Calculated properties

V2F5 [#15] by a test of r2SCAN+U+rVV10's magnetic order (no splitting calculated) → mean AM spin splitting at the HSE06 level 0.000 eV
MnCrTeO6 [#7] by a test of r2SCAN+U's magnetic order (no splitting calculated) → mean AM spin splitting at the HSE06 level 0.000 eV
NaMoClF3 [#9] by a study of an altermagnet's splitting in HSE06 (with r2SCAN's k-mesh correction) → mean AM spin splitting at the HSE06 level 0.015 eV
LiCuMnS2 [#24] by a study of an altermagnet's splitting in HSE06 (with r2SCAN's k-mesh correction) (remark: from a coarse k-mesh) → mean AM spin splitting at the HSE06 level 0.049 eV